According to r2SCAN+rVV10, a free-standing HfO2 slab (parent phase: polar orthorhombic Pca21, orientation: (100), cation layers: 6) (polar axis c, 1×2 cell, bare, doped with 1 N for O and 1 F for O per 51 Å² cell, dopants in the middle layers) (remark: not checked against measurements; the doped film is only metastable) has a N incorporation energy from HF and NH3 with H2O formed of 2.058 eV per N and an absolute change on doping in the vacuum-level difference between the two faces of 0.11 eV.

At the LDA on r2SCAN+rVV10 geometries level, a free-standing (101) film of 6 cation layers cut from anatase (I41/amd) TiO2 (2×1 cell, bare, doped with 1 N for O and 1 F for O per 39 Å² cell, dopants in the outermost cation layer) (remark: not checked against measurements) shows a N incorporation energy from HF and NH3 with H2O formed of 1.099 eV per N and an E_vac offset change vs. undoped film (dopant-side face − far face) of -0.05 eV.

According to PBEsol on r2SCAN+rVV10 geometries, a free-standing (001) film of 6 cation layers cut from monoclinic (P21/c) ZrO2 (2×1 cell, bare, doped with 2 N for O and 1 O vacancy per 54 Å² cell, dopants in the second cation layer) (remark: not checked against measurements; includes a move of the O vacancy to the surface) has a solution energy with NH3 consumed and H2O released of 2.658 eV per N and an E_vac offset change vs. undoped film (dopant-side face − far face) of -1.14 eV.

According to one-shot HSE06 on r2SCAN+rVV10 orbitals and geometries, a slab model of the antipolar orthorhombic Pbca Hf0.5Zr0.5O2 (001) surface (free-standing, 6 cation layers) (indexed on a 10.0 × 5.2 × 5.1 Å cell, Hf and Zr in alternate planes, bare, doped with 2 N for O and 1 O vacancy per 53 Å² cell, dopants in the middle layers) (remark: not checked against measurements; the doped film is only metastable; includes a lasting rearrangement of the host; includes a rearrangement of a face) has a solution energy with NH3 consumed and H2O released of 2.688 eV per N.